Computed values

| compound | space group | method | result |
|---|---|---|---|
| ordered Hg₀.₇₅Cd₀.₂₅O | P4̄3m | HSE06 with spin-orbit coupling | HSE06 band gap including spin–orbit coupling 0.10 eV; E_inv (HSE06, negative for inverted bands) -0.60 eV; HSE06 topological band gap 0.10 eV |
| SrCd2Sb2 | P-3m1 | HSE06 with spin-orbit coupling | HSE06 band gap including spin–orbit coupling 0.40 eV; E_inv (HSE06, negative for inverted bands) 0.45 eV |